[PBE] BaCaGd2O5 (space group Cmcm): D_calc = 6.50 g cm⁻³, E_compound − E_competing phases = 27 meV per atom, E_coh = 6.10 eV per atom
[r²SCAN] Co2GeSe3 (space group #4): D_calc = 7.43 g cm⁻³, E_compound − E_competing phases = 88 meV per atom, E_coh = 3.73 eV per atom, total DOS at the Fermi energy = 0.05 per eV per atom
[r²SCAN] La3Rh4Ge4 (space group Immm): D_calc = 8.24 g cm⁻³, E_compound − E_competing phases = -24 meV per atom, E_coh = 5.45 eV per atom, total DOS at the Fermi energy = 0.48 per eV per atom; vs experimental value: density = 8.32 g/cm³ (U3Ni4Si4 type)
[r²SCAN] half-Heusler IrSbTi: D_calc = 10.40 g cm⁻³, E_compound − E_competing phases = -230 meV per atom, E_coh = 5.72 eV per atom
[r2SCAN+rVV10] elpasolite Cs2KScCl6 (space group Fm-3m): D_calc = 2.96 g cm⁻³, E_compound − E_competing phases = -5 meV per atom, E_coh = 3.94 eV per atom
[r²SCAN] AsSc2Se (space group #123): D_calc = 4.97 g cm⁻³, E_compound − E_competing phases = 18 meV per atom, E_coh = 5.11 eV per atom, total DOS at the Fermi energy = 0.38 per eV per atom
[r2SCAN+rVV10] CmBO3 (space group #33): D_calc = 8.95 g cm⁻³, E_coh = 6.98 eV per atom
[r²SCAN] Co2H6LiTa (space group #123): D_calc = 7.82 g cm⁻³, E_coh = 3.37 eV per atom, total DOS at the Fermi energy = 0.30 per eV per atom
[PBE] CoO6Pb2W (space group #146): D_calc = 9.56 g cm⁻³, E_compound − E_competing phases = 128 meV per atom, E_coh = 5.25 eV per atom
[r²SCAN] Ca4Ge3Na (space group #140): D_calc = 3.07 g cm⁻³, E_compound − E_competing phases = 43 meV per atom, E_coh = 3.24 eV per atom, total DOS at the Fermi energy = 0.75 per eV per atom
[PBE] HfMgO3 (space group #148): D_calc = 7.06 g cm⁻³, E_compound − E_competing phases = 37 meV per atom, E_coh = 6.57 eV per atom
[PBE] Nb6Ti2Zr (space group #139): D_calc = 7.44 g cm⁻³, E_coh = 6.47 eV per atom, total DOS at the Fermi energy = 1.81 per eV per atom
[r²SCAN] CsO7Ta2Y (space group #123): D_calc = 6.84 g cm⁻³, E_coh = 6.83 eV per atom
[r2SCAN+D4] P4S4Te (space group #2): D_calc = 2.62 g cm⁻³, E_compound − E_competing phases = 76 meV per atom
[r²SCAN] Be4NaP4Sc (space group #164): D_calc = 2.50 g cm⁻³, E_compound − E_competing phases = -26 meV per atom, E_coh = 4.09 eV per atom
[PBE] Bi2AlS2Cl5 (space group P-1): D_calc = 3.32 g cm⁻³, E_compound − E_competing phases = 29 meV per atom, E_coh = 3.19 eV per atom
[r2SCAN+rVV10] FO4Sb3 (space group #13): D_calc = 5.85 g cm⁻³, E_compound − E_competing phases = 9 meV per atom, E_coh = 4.21 eV per atom
[PBE] MnNi5Pd2 (space group Immm): D_calc = 9.38 g cm⁻³, E_compound − E_competing phases = 86 meV per atom, E_coh = 4.40 eV per atom, total DOS at the Fermi energy = 1.06 per eV per atom
[r²SCAN] Ge2Mn2Sr (space group #139): D_calc = 5.62 g cm⁻³, E_compound − E_competing phases = -101 meV per atom, E_coh = 3.72 eV per atom, total DOS at the Fermi energy = 0.18 per eV per atom
[r²SCAN] BaCoH7 (space group Imm2): D_calc = 3.57 g cm⁻³, E_compound − E_competing phases = 51 meV per atom, E_coh = 2.83 eV per atom
[r²SCAN] TaRu3C (space group Pm-3m): D_calc = 12.63 g cm⁻³, E_coh = 6.97 eV per atom, total DOS at the Fermi energy = 0.64 per eV per atom
[r²SCAN] ordered Ba0.75Sr0.25I2 (space group #139): D_calc = 4.47 g cm⁻³, E_compound − E_competing phases = 24 meV per atom, E_coh = 3.53 eV per atom
[r2SCAN+rVV10] LiBiCl4 (space group Cmmm): D_calc = 3.84 g cm⁻³, E_compound − E_competing phases = 35 meV per atom, E_coh = 3.06 eV per atom
[PBE] Li2S3Ti (space group #12): D_calc = 2.65 g cm⁻³, E_coh = 4.31 eV per atom